Ba3ZnGe2O8 (space group #164) / r2SCAN / shortest Ge–O bond length 1.72 Å / shortest Zn–O bond length 2.14 Å / shortest Ba–O bond length 2.48 Å
Fr4Pd(PO4)2 (space group #2) / r2SCAN / shortest P–O bond length 1.52 Å / shortest Pd–O bond length 2.03 Å / shortest Fr–O bond length 3.10 Å
MgNi2In2 (space group #11) / r2SCAN / shortest Ni–In bond length 2.51 Å / shortest Mg–Ni bond length 2.61 Å
Ni2CoSi (space group #123) / r2SCAN / shortest Co–Si bond length 2.43 Å / nearest-neighbour Ni–Ni distance 2.43 Å
AgAl2Te3Br (space group #8) / r2SCAN+rVV10 / shortest Al–Br bond length 2.32 Å / shortest Al–Te bond length 2.60 Å / shortest Ag–Te bond length 2.70 Å
La2C (space group Fd-3m) / r2SCAN / shortest La–C bond length 2.65 Å
InBi2 (space group #191) / r2SCAN+rVV10 / nearest-neighbour Bi–Bi distance 3.26 Å / nearest-neighbour In–In distance 3.32 Å
Zr4Zn2C (space group #227) / r2SCAN / shortest Zr–C bond length 2.33 Å / shortest Zr–Zn bond length 2.75 Å
LiBaCoH6 (space group P312) / r2SCAN / shortest Co–H bond length 1.53 Å / shortest Li–H bond length 1.94 Å / shortest Ba–H bond length 2.53 Å
Pb2CoPuO6 (space group #12) / r2SCAN+U / shortest Pu–O bond length 1.92 Å / shortest Co–O bond length 2.08 Å / shortest Pb–O bond length 2.48 Å
Nb14WAl (space group #123) / r2SCAN / shortest Nb–W bond length 2.81 Å / nearest-neighbour Nb–Nb distance 2.82 Å / shortest Nb–Al bond length 2.87 Å
Eu3In2O7 (space group #36) / r2SCAN / shortest In–O bond length 2.14 Å / shortest Eu–O bond length 2.30 Å
CaMg5(CO3)(PO4)3(OH) (space group #2) / r2SCAN+rVV10 / shortest H–O bond length 0.97 Å / shortest C–O bond length 1.28 Å / shortest P–O bond length 1.53 Å / shortest Mg–O bond length 1.99 Å / shortest Ca–O bond length 2.30 Å
LaMn5Si3 (space group #63) / r2SCAN / shortest Mn–Si bond length 2.40 Å / shortest La–Si bond length 3.14 Å
CrNi2Pd6 (space group #12) / r2SCAN / shortest Cr–Pd bond length 2.58 Å / shortest Ni–Pd bond length 2.63 Å
MgCuAg (space group #129) / r2SCAN / nearest-neighbour Cu–Cu distance 2.48 Å / shortest Mg–Cu bond length 2.71 Å / shortest Mg–Ag bond length 2.85 Å
Rb2ZnSnF6 (space group Fm-3m) / r2SCAN / shortest Zn–F bond length 2.04 Å / shortest Sn–F bond length 2.35 Å / shortest Rb–F bond length 3.11 Å
Co3Ge2Si (space group #1) / r2SCAN / shortest Co–Si bond length 2.30 Å / shortest Co–Ge bond length 2.33 Å
Sc6IrSb2 (space group #189) / r2SCAN / shortest Sc–Ir bond length 2.69 Å / shortest Sc–Sb bond length 2.99 Å
BaMgAg2Zn2 (space group #164) / r2SCAN / shortest Ag–Zn bond length 2.64 Å / shortest Mg–Ag bond length 2.96 Å / shortest Ba–Zn bond length 3.60 Å
CaNi2Sn (space group #51) / r2SCAN / nearest-neighbour Ni–Ni distance 2.50 Å / shortest Ni–Sn bond length 2.55 Å / shortest Ca–Ni bond length 2.75 Å
Zr3BBi (space group #63) / r2SCAN / shortest Zr–B bond length 2.40 Å / shortest Zr–Bi bond length 3.03 Å
Hf4InGaN2 (space group P-6m2) / r2SCAN / shortest Hf–N bond length 2.24 Å / shortest Hf–Ga bond length 2.86 Å / shortest Hf–In bond length 3.08 Å
MnNiRhSn (space group #216) / r2SCAN / shortest Mn–Ni bond length 2.67 Å / shortest Mn–Rh bond length 2.67 Å / shortest Ni–Sn bond length 2.67 Å
ScCu4Si2 (space group #166) / r2SCAN / shortest Cu–Si bond length 2.32 Å / shortest Sc–Si bond length 2.87 Å
Ba3Pd2Zn4 (space group #12) / r2SCAN / shortest Pd–Zn bond length 2.60 Å / shortest Ba–Zn bond length 3.31 Å
Ag3ZnGa7 (space group #12) / r2SCAN / shortest Zn–Ga bond length 2.43 Å / shortest Ag–Ga bond length 2.51 Å / nearest-neighbour Ga–Ga distance 2.56 Å
La2Zn2In (space group #65) / r2SCAN / nearest-neighbour Zn–Zn distance 2.65 Å / shortest Zn–In bond length 2.91 Å / shortest La–Zn bond length 3.17 Å
CaMg2MnSe4 (space group #139) / r2SCAN / shortest Mn–Se bond length 2.63 Å / shortest Mg–Se bond length 2.76 Å / shortest Ca–Se bond length 2.81 Å
Ti3VGe2C2 (space group #156) / r2SCAN / shortest V–C bond length 2.06 Å / shortest Ti–C bond length 2.11 Å / shortest V–Ge bond length 2.63 Å / shortest Ti–Ge bond length 2.72 Å
ZrMoC2 (space group #166) / r2SCAN / shortest Mo–C bond length 2.21 Å / shortest Zr–C bond length 2.30 Å
Ba3Pd2Zn2 (space group #71) / r2SCAN / shortest Pd–Zn bond length 2.60 Å / shortest Ba–Zn bond length 3.34 Å